{"formula": "Sr2AgGaF8", "sg": "C2/m", "xc": "HSE06", "calculated bandgap [eV]": 4.71}
{"formula": "K2PtI2Br4", "sg": "I4/mmm", "xc": "r²SCAN+rVV10", "calculated bandgap [eV]": 0.77}
{"formula": "monoclinic Ce2NdY3N6", "sg": "C2/m", "xc": "HSE06", "remark": "4f levels left out", "calculated bandgap [eV]": 0.00}
{"formula": "triclinic C16H12FNO3", "sg": "P-1", "xc": "HSE06", "calculated bandgap [eV]": 3.42}
{"formula": "TiTeSe", "sg": "P3m1", "xc": "HSE06", "calculated bandgap [eV]": 0.00}
{"formula": "monoclinic BaPtIn", "sg": "C2/m", "xc": "r2SCAN", "calculated bandgap [eV]": 0.00}
{"formula": "hexagonal Sr3PdIn3Ge2", "sg": "P-62m", "xc": "r2SCAN", "calculated bandgap [eV]": 0.00}
{"formula": "monoclinic Ag2Ir3O8", "sg": "C2/m", "xc": "HSE06", "calculated bandgap [eV]": 0.60}